Calculations on bromine [#139] with RPA@r2SCAN (remark: doubtful: it includes the strain energy of another functional's geometry) yield an energy difference ΔE with respect to the Cmce phase of 313.9 meV atom⁻¹.